Simulation summary

According to DFT (LDA), the ruthenium palladium phosphide RuPdP in F-43m, No. 216 has an elastic constant C<sub>44</sub> of 64.04 GPa, a ν<sub>VRH</sub> of 0.329, a polycrystalline P-wave velocity of 6.321 km/s, a S-wave velocity of the polycrystalline material of 3.193 km/s and a Debye temperature (elastic) of 443.0 K.
At the SG4 level, K2CdGeS4 in C2 (remark: doubtful: it includes the strain energy of another functional's geometry) shows a formation energy of -0.8 eV/atom.
According to DFT-PBEsol, Cd4HgS5 in I-4m2 (remark: doubtful) has a low-frequency dielectric constant of 12.
At the MACE-MPA-0 (machine-learned potential) level, the V-Ir-Ga compound VIrGa in I4mm, No. 107 shows a compression modulus of 181 GPa.
At the r2SCAN+D3(BJ) level, the hafnium titanium telluride HfTiTe<sub>4</sub> in P2/m, No. 10 (at 6 GPa) shows a mean atomic volume of 25 Å³ per atom.
At the vdW-DF2 level, the potassium mercury selenide K<sub>2</sub>HgSe in Fm-3m, No. 225 shows an effective mass of electrons of 0.36 m_0.
According to BEEF-vdW, KAu2SbSe4 in I-42m (remark: doubtful: it relaxed to a cell whose proportions differ from the given one's by over 8%) has a D(E) averaged from about 0.2 eV below to about 0.2 eV above E<sub>F</sub> of 0.271 states/eV per atom.
According to DFT-HSE06, the Ta-Ni compound TaNi<sub>3</sub> in P6<sub>3</sub>/mmc, No. 194 has a D(E) averaged from about 0.2 eV below to about 0.2 eV above E<sub>F</sub> of 0.356 states/eV per atom.